DFT results

YNiGa3 in Pnma was studied in r2SCAN, where its ε2 at 0.5 eV excluding the intraband (Drude) term equals 61, its ε2 at 0.75 eV excluding the intraband (Drude) term equals 46, its ε2 at 1 eV excluding the intraband (Drude) term equals 31, its ε2 at 1.25 eV excluding the intraband (Drude) term equals 27, its ε2 at 1.5 eV excluding the intraband (Drude) term equals 23 and its ε2 at 2 eV excluding the intraband (Drude) term equals 20.
Within r²SCAN+rVV10, C16H14N3O4Re in P2_1 is found to have an average volume per atom of 10.6 Å³/atom.
Within r2SCAN, V5MoSb2 in P-4m2 is found to have a volume-specific absorption cross-section σ_abs/V of a small sphere in H₂O (400–700 nm) of 9.7 μm²/μm³ and a volume-specific absorption cross-section σ_abs/V of a small sphere in H₂O (700–1350 nm) of 3.0 μm²/μm³.
V2MoRu in P4/mmm was studied in r2SCAN, where its ΔEf equals -0.31 eV per atom.
Ra2NbMoO6 in Fm-3m was studied in r²SCAN+U, where its electron DOS mass mde equals 1.7 m_0, its CB effective density of states at 300 K equals 5.5e+19 cm⁻³, its ΔE to next CB (same spin) equals 0.72 eV, its mh* equals 1.7 m_0, its effective hole mass for density of states calculations equals 3.2 m_0 and its effective density of states in the valence band at 300 K equals 1.4e+20 cm⁻³.
CrVO3 in P1 was studied in r²SCAN+U shifted to the HSE06 gap, where its static refractive index n(0) equals 2.33, its high-frequency dielectric constant equals 5.44, its refractive index at a wavelength of 589 nm equals 2.47, its long-wavelength Δn equals 0.052, its birefringence at a wavelength of 589 nm equals 0.104 and its absorption threshold for vertical transitions at α = 1 μm⁻¹ equals 2.55 eV.
Sc3SiC in P4/mbm was studied in r2SCAN, where its dNN(Sc–C) equals 2.21 angstrom and its dNN(Sc–Si) equals 3.01 angstrom.
Cs2RbUCl6 in Pmmn was studied in r²SCAN+U, where its computed Eg^dir equals 2.24 eV and its computed band gap in the presence of spin-orbit coupling equals 1.99 eV.
K2PuZrS4 in P2/m was studied in r2SCAN, where its number of electrons in occupied 3p states per K atom equals 6.0, its normalized first moment of the occupied K 3p projected density of states about EF equals -15.36 eV, its number of electrons in occupied 6d states per Pu atom equals 2.0, its number of electrons in occupied 5f states per Pu atom equals 5.5, its normalized first moment of the occupied Pu 5f projected density of states about EF equals -0.98 eV and its number of electrons in occupied 4d states per Zr atom equals 2.6.
Within r²SCAN+rVV10, RbAgVTe3 in P2_1/m is found to have a number of electrons in occupied 5s states per Te atom of 1.8, a normalized first moment of the occupied Te 5s projected density of states about EF of -11.13 eV, a number of electrons in occupied 5p states per Te atom of 4.6 and a normalized first moment of the occupied Te 5p projected density of states about EF of -2.59 eV.
Within r2SCAN, SrLaIr2Ga2 in P-3m1 is found to have a reflectivity at 450 nm of 51 %, a reflectivity at 550 nm of 56 %, a reflectivity at 633 nm of 55 % and a reflectivity at 650 nm of 54 %.
Pt4Zn3In in I4/mmm was studied in r2SCAN, where its volume-specific absorption cross-section σ_abs/V of a small sphere in H₂O (400–700 nm) equals 20 μm²/μm³ and its volume-specific absorption cross-section σ_abs/V of a small sphere in H₂O (700–1350 nm) equals 5.8 μm²/μm³.